Calculated properties

With RPBE, we obtain for F4O2V3 [Pmn21] a computed band gap of 0.23 eV.
With PET-OMat-S (machine-learned potential), we obtain for C1b MnPtSn a formation energy of -0.36 eV/atom.
With GGA-PBE, we obtain for Au7Bi3In3Sn2 [P3m1] (-1.5% biaxial strain in (0001), no Poisson relaxation) a density of states within about 0.4 eV of the Fermi level of 0.417 states/eV per atom, an energy relative to the unstrained cell of 5.105 meV/atom and a mean in-plane stress, positive in tension of -2.148 GPa.
With LDA, we obtain for SeTe5Zn6 [P31m] a formation energy of -0.29 eV/atom.
With GGA-PBE, we obtain for H2NiSO5 [C2/c] (+1% uniaxial strain along [001]) (remark: doubtful) a hole mass (harmonic mean over directions) of 4.591 m_e.
Calculations on ordered MoSe1.75Te0.25 [Cm] (+2% [001] uniaxial strain, lateral dimensions fixed) with GFN1-xTB (tight binding) yield a computed band gap of 0.96 eV.
With LDA, we obtain for sulphur [P3221] (remark: doubtful: it relaxed to a cell whose proportions differ from the given one's by over 8%) a bulk modulus of 26 GPa. In experiments on S (orthorhombic, Fddd), the bulk modulus is 7.7 GPa.
With GGA-PBE, we obtain for CGeSi2 [P3m1] (-2.25% [0001] uniaxial strain) a mean transverse strain of 0.949 %.
Calculations on ordered Ta0.5Nb0.5WC2 [P2/m] (ε_biax = +1% in the (100) plane) with r²SCAN yield a longest distance from W to its first shell of neighbours of 2.210 Å and a strain normal to the (100) plane of -0.842 %.
Calculations on PbCl2-type barium chloride with PBE+D3(BJ) yield a computed band gap of 5.04 eV.
Calculations on ordered Zr0.5Ti0.5O2 [P-4m2] (pressure: 2 GPa) with GGA-PBEsol yield a volume of 10.3 Å³/atom.
With GGA-PBEsol, we obtain for ordered Cd0.5Zn0.5O [Cm] (ε_biax = -1% in the (001) plane) a longest distance from Zn to its first shell of neighbours of 2.001 Å and a strain normal to the (001) plane of 1.490 %.
With LDA, we obtain for TaAs [P-62m] a density of states within about 0.2 eV of the Fermi level of 0.394 states/eV per atom.
With GGA-PBEsol, we obtain for Sc4GaAl3N8 [Pm] (-2% uniaxial strain along [100]) a hole mass (harmonic mean over directions) of 0.293 m_e, an energy relative to the unstrained cell of 5.430 meV/atom and a uniaxial stress, positive in tension of -8.675 GPa.
Calculations on AlOs2Ta [Fm-3m] (at the lattice parameters of VOs2Al) with MACE-MPA-0 (machine-learned potential) yield a lowest optical phonon at the zone centre (negative if imaginary) of 212.2 cm⁻¹.
Calculations on Al4TeSeS2 [P3m1] (+2% uniaxial strain along [11-20]) with MACE-MPA-0+D3(BJ) (machine-learned potential) yield a volume of 25.1 Å³/atom.